{"compound": "In6GaAs7", "space_group": "Cm", "system": "Te substituting for As (site 3 of 7), 1 in 21", "method": "TM", "calculated HOMO-LUMO gap [eV]": 0.000}
{"compound": "In₂Al₄N₅As", "space_group": "P3m1, no. 156", "system": "erbium on the indium site (site 2 of 2), 1/8 substitution", "method": "hybrid DFT (HSE06)", "calculated HOMO-LUMO gap [eV]": 0.000, "largest local spin magnetic moment μ_spin [μ_B]": 2.970}
{"compound": "Hf₂TiSnS₈", "space_group": "P3m1, no. 156", "system": "neutral sulfur monovacancy (site 4 of 8), 36 atoms/cell", "method": "HSE06+D3(BJ)", "calculated HOMO-LUMO gap [eV]": 0.324, "total spin moment per cell [μ_B]": 2, "largest local spin magnetic moment μ_spin [μ_B]": 0.548}
{"compound": "HfZr₂SnS₈", "space_group": "P3m1, no. 156", "system": "bromine on the sulfur site (site 1 of 8), 1/24 substitution", "method": "HSE06+D3(BJ)", "calculated HOMO-LUMO gap [eV]": 0.000}